Computed values

Calculations on the reaction [C4H10O3Si]H* + Hf(NMe2)4 → [C4H10O3Si]Hf(NMe2)3* + HNMe2 (Hf(NMe2)4 = tetrakis(dimethylamido)hafnium) at a full inhibitor layer of butyltrihydroxysilane (bound by Si(nBu)(OH)3 → SiC4H11O3* + ½ H2; 5.4 per nm²), less one molecule per cell, on bare tungsten(110) (1.48 nm² cell) with r2SCAN+rVV10 (remark: the reference layer relaxed to a lower form) yield a TS bond length of the reacting H–N pair of 1.06 Å, a TS bond length of the reacting Hf–O pair of 3.18 Å, a TS bond length of the reacting O–H pair of 1.62 Å and a TS bond length of the reacting Hf–N pair of 2.28 Å.

Calculations on the reaction O-H* + Hf(NMe2)4 → O-Hf(NMe2)3* + HNMe2 (Hf(NMe2)4 = tetrakis(dimethylamido)hafnium) at a full inhibitor layer of dichlorodimethylsilane (bound by SiMe2Cl2 + H* → SiC2H6Cl* + HCl; 3.3 per nm²) on a-HfO<sub>2</sub> slab with 6.7 surface OH per nm² (1.19 nm² cell) with r2SCAN+rVV10 (remark: one patch of a glass that a learned potential made) yield a TS bond length of the reacting H–N pair of 1.32 Å, a TS bond length of the reacting Hf–O pair of 3.55 Å, a TS bond length of the reacting O–H pair of 1.21 Å and a TS bond length of the reacting Hf–N pair of 2.21 Å.

Calculations on the reaction [C6H5N]H* + Hf(NMe2)4 → [C6H5N]Hf(NMe2)3* + HNMe2 (Hf(NMe2)4 = tetrakis(dimethylamido)hafnium) at a full inhibitor layer of aniline (bound by aniline → C6H6N* + ½ H2; 3.7 per nm²), less one molecule per cell, on bare copper(110) (1.08 nm² cell) with r2SCAN+rVV10 yield a d<sub>short</sub>(H-N) of the reacting pairs at the TS of 1.18 Å, a longer reacting H-N distance at the transition state of 1.44 Å, a d<sub>short</sub>(Hf-N) of the reacting pairs at the TS of 2.22 Å and a longer reacting Hf-N distance at the transition state of 3.95 Å.